First-principles data

hybrid DFT (HSE06) gives Ca$_2$Cd$_2$P$_2$Te (R$\bar{3}$m) a computed band gap of 1.78 eV. DFT (r2SCAN) predicts that Hf2Ti3Al (P-6m2) has a computed band gap of 0.00 eV. hybrid DFT (HSE06) gives Be$_3$Al$_2$Si$_5$C$_8$ (R3m) a computed band gap of 1.88 eV. hybrid DFT (HSE06) predicts that paraelectric hexagonal YGaO$_3$ has a computed band gap of 4.38 eV. hybrid DFT (HSE06) predicts that Li2SiF6 (P-31m) has a computed band gap of 11.21 eV. GW (G0W0@r²SCAN) predicts that ferruccite (NaBF$_4$) (Cmcm) has a computed band gap of 14.02 eV. r²SCAN+rVV10 predicts that (NH4)2(Br3)Br (P-42m) has a computed band gap of 2.04 eV. hybrid DFT (HSE06) predicts that Cu2MoTe4 (I-42m) has a computed band gap of 0.80 eV. hybrid DFT (HSE06) predicts that cristobalite-type BPO$_4$ (I$\bar{4}$) has a computed band gap of 9.52 eV. r²SCAN+rVV10 predicts that Zn(OH)$_2$ (Cm) has a computed band gap of 2.63 eV. an optimally tuned hybrid gives NaAlS2 (R-3m) a computed band gap of 4.32 eV. hybrid DFT (HSE06) predicts that Ag3BiSe3 (R3c) has a computed band gap of 1.12 eV.